Computed values

Compound & Space group & System & Method & Remark & Calculated E$_g$ (direct) [eV] & expt. \\
\hline
cubic KNbO$_3$ & - & -1.2% uniaxial strain along [111] & HSE03 & - & 3.033 & - \\
MgGa2GeN4 & Pmm2 & -2% biaxial strain in the (001) plane & HSE06@PBE & - & 2.434 & - \\
ordered Hf$_{0.2}$Zr$_{0.8}$O$_2$ & I4/m & -0.75% biaxial strain in the (001) plane & HSE06@PBE & - & 5.745 & - \\
Al$_3$In$_2$N$_7$Sc$_2$ & Cm & - & PW91 & - & 2.446 & - \\
ordered In$_{0.125}$Ga$_{0.875}$Se & P3m1 & -3% biaxial strain in the (0001) plane & PBE+D3(BJ) & - & 1.290 & - \\
Ba$_2$O$_6$SnTi & P4/mmm & - & PW91 & - & 2.328 & - \\
cubic O$_3$PbTi & Pm$\bar{3}$m & at 5 GPa & HSE & - & 2.663 & - \\
ordered Ti$_{0.4}$Zr$_{0.6}$O$_2$ & R$\bar{3}$m & at 2 GPa & GGA-PBEsol & - & 1.966 & - \\
ScAlN2 & R-3m & +3% uniaxial strain along [11-20], other dimensions held & AM05 & - & 2.468 & - \\
InAlPAs & Pmm2 & - & r2SCAN+D3(BJ) & - & 1.652 & - \\
ordered GeZr$_{0.5}$Ti$_{0.5}$O$_4$ & P$\bar{4}$2m & on the lattice of Hf2ZrTiO8 & GGA-PBE & doubtful: the gap is so narrow that the bands may be crossed or inverted & 0.082 & - \\
Cd$_2$S$_3$Zn & Imm2 & - & r²SCAN & - & 1.770 & - \\
Ba3HfZr2O9 & Cmmm & - & HSE06@PBE & - & 5.363 & - \\
YSc2AlN4 & I4/mmm & +3% uniaxial strain along [100] & LAK & - & 0.929 & - \\
Li3PS4 & I-42m & at 2.5 GPa & GGA-PBEsol & - & 2.842 & - \\
GaIn$_2$P$_3$ & P3m1 & - & HSE & - & 1.431 & - \\
WTe2 & - & sheet & HSEsol & - & 1.435 & - \\
O$_4$SZn & F$\bar{4}$3m & - & HSE06@PBE & - & 6.468 & - \\
ordered In$_{0.4}$Ga$_{0.2}$Al$_{0.4}$As & R3m & -1% biaxial strain in the (11-20) plane & PBE+D3(BJ) & - & 0.182 & - \\
ordered InSe$_{0.5}$S$_{0.5}$ & P$\bar{3}$m1 & -4.5% biaxial strain in the (0001) plane, other dimensions held & PBE+D2 & - & 1.163 & - \\
ordered BaHf$_{0.5}$Zr$_{0.5}$O$_3$ & P4/mmm & - & GGA-PBE & - & 3.591 & - \\
cubic NaTaO3 & Pm-3m & - & HSE06@PBE & - & 4.819 & NaTaO3 (perovskite, Pnma): band gap = 4.0 eV (powder, solid-state synthesis at 850 °C) \\
cubic AlCs$_3$F$_6$ & Fm$\bar{3}$m & +1% uniaxial strain along [111] & HSE & - & 8.728 & - \\
HfZrTi2S8 & Amm2 & - & HSE03 & - & 0.890 & - \\
ordered Ge$_{0.125}$Si$_{0.875}$C & P3m1 & - & GGA-PBE & - & 3.244 & - \\
zinc-blende AlSb & - & - & GW (G0W0@PBE) & - & 2.228 & smallest direct gap = 2.4 eV (zincblende) \\
Ge$_2$S$_3$Sn & Cm & - & PBE0@PBE & - & 2.088 & - \\
TiWO5 & Pmn21 & +1.6% biaxial strain in the (001) plane & HSE & - & 3.499 & - \\
AlLaO$_6$Y$_2$ & Pmn2$_1$ & on the lattice of LaLu2AlO6 & r²SCAN & - & 4.621 & - \\
CHf & P6$_3$mc & started as P63mc (form 1) & HSE06@PBE & - & 1.600 & - \\
rock-salt BaS & - & - & GW (G0W0@LDA) & - & 3.804 & smallest direct gap = 3.94 eV (NaCl type, single crystal, 2 K, direct gap at X point) \\
CdO$_2$Sn & P4mm & on the lattice of SnZnO2 & HSE06@PBE & - & 1.519 & - \\